Calculations on Mg7Zn4GeO12 (space group P3m1, No. 156) with r2SCANh yield an E_f of -2.26 eV/atom.
With r2SCAN, we obtain for NaPrTiO4 (space group P4/nmm) an E_f of -3.22 eV/atom.
Calculations on the Fe-Al compound Fe4Al3 (space group I4/mmm, No. 139) with r2SCAN yield an E_f of -0.18 eV/atom.
Calculations on Y4TeS2 (space group R-3m, No. 166) with r2SCAN+rVV10 yield an E_f of -1.76 eV/atom.
With r2SCAN, we obtain for the titanium tantalum carbide Ti5TaC3 (space group C2/m, No. 12) an E_f of -0.73 eV/atom.
With r2SCAN, we obtain for Sr2CuGaO3S (space group P4/nmm) an E_f of -2.21 eV/atom.
With r2SCAN, we obtain for PrIO5 (space group C2/c, No. 15) an E_f of -1.56 eV/atom.
Calculations on Heusler ScCu2Ga (space group Fm-3m) with PBEsol yield an E_f of -0.41 eV/atom.
With r2SCAN, we obtain for the hafnium zirconium nitride Hf2Zr2N3 (space group C2/m, No. 12) an E_f of -1.68 eV/atom.
Calculations on the palladium sulfide Pd2S3 (space group Pmmn, No. 59) with r2SCAN yield an E_f of -0.33 eV/atom.
Calculations on MgBeSi2N4 (space group I-4, No. 82) with r2SCAN yield an E_f of -1.29 eV/atom.
With r2SCAN, we obtain for tetragonal Ni3P an E_f of -0.43 eV/atom. As measured, it has a formation enthalpy of -220 kJ/mol.